crystal	symmetry	system	method	remark	¹³⁹La isotropic hyperfine coupling constant [MHz]	¹³⁹La dipolar hyperfine term A_dip (A∥ = A_iso + 2A_dip) [MHz]
hexagonal La2O3	P-3m1	Zr on La's site next to a vacancy of O, charge -2, spin 3/2, on the O site with 4 La at a mean 2.39 Å, about C3v symmetry, nucleus: La with 7 O at 2.39 to 2.79 Å, 3.87 Å from the atom with the most spin, mean of 3 alike	hybrid DFT (HSE06)	hardly checked against measurements for such a metal; the orbital term is left out, and may be large; the isotropic part lacks core polarization	1.32	0.65